Compound & Symmetry & Case & Theory & Lowest optical-branch frequency at the BZ center (negative for an imaginary mode) [cm⁻¹] \\
\hline
ordered BeHg$_{2}$Te$_{0.5}$Se$_{2.5}$ & Cm, #8 & -4.5% (001) biaxial strain & PBEsol & 24.12 \\